Computed values

Formula & Space group & Functional & Remark & Calculated band gap with spin-orbit coupling [eV] \\
\hline
SmAuPb & P63/mmc & DFT (r2SCAN) & 4f levels left out & 0.00 \\
Au3O2Rb9 & P-3m1, No. 164 & hybrid DFT (HSE06) & - & 0.00 \\